SrMg2Pd in Cmcm, DFT-r2SCAN optimised structure, a0 < c0 < b0 | LAK | (ρ₀λ)_a, constant mean free path 14.5 ×10⁻¹⁶ Ω m² | resistivity–mean free path product for transport along b, constant-λ approximation 24.9 ×10⁻¹⁶ Ω m² | product of bulk resistivity and electron mean free path for current along c, with constant mean free path 11.8 ×10⁻¹⁶ Ω m² | ρλ product (constant mean free path, from the direction-averaged conductivity) 15.5 ×10⁻¹⁶ Ω m²
LiSr2Ge3 in Pnnm, r2SCAN structure, axes c < a < b | DFT-r2SCAN | (ρ₀λ)_a, constant mean free path 81.0 ×10⁻¹⁶ Ω m² | resistivity–mean free path product for transport along b, constant-λ approximation 1240 ×10⁻¹⁶ Ω m² | product of bulk resistivity and electron mean free path for current along c, with constant mean free path 20.6 ×10⁻¹⁶ Ω m² | ρλ product (constant mean free path, from the direction-averaged conductivity) 48.6 ×10⁻¹⁶ Ω m²